Simulation summary

Q: What does HSE12s give for ordered Si0.5Ge0.25Sn0.25 (space group #8) (uniaxial [010] strain of -0.5%)?
A: The calculated bandgap is 0.3 eV.

Task: estimate the DFT (r2SCAN) result for CoNi2Cu (space group #166).
Answer: lowest optical-branch frequency at the BZ center (negative for an imaginary mode) 96.46 cm^-1